{"compound": "3C-SiC", "space_group": "F4̄3m", "system": "vanadium-for-Si substitution, 3C polytype, charge 0, spin 1/2, about D2d symmetry, nucleus: C with 4 Si at 1.89 Å, 3.61 Å from the atom with the most spin, mean of 8 alike", "method": "DD-PBE0 on HSE06 geometries", "isotropic ¹³C hyperfine coupling constant [MHz]": 0.18, "¹³C anisotropic hyperfine parameter b (A∥ = a + 2b) [MHz]": 0.47, "net unpaired spin inside the atomic Voronoi polyhedron [electrons]": 0.000}
{"compound": "C", "space_group": "Fd-3m, #227", "system": "substitutional Mn, charge 0, spin 1/2, about D2d symmetry, nucleus: C with 3 C at 1.51 Å and 1 Mn at 1.76 Å, 1.76 Å from the atom with the most spin, mean of 4 alike", "method": "r2SCAN on HSE06 geometries", "remark": "in a test radical the isotropic part was over 25% off the all-electron value", "isotropic ¹³C hyperfine coupling constant [MHz]": -20.4, "¹³C anisotropic hyperfine parameter b (A∥ = a + 2b) [MHz]": -0.84}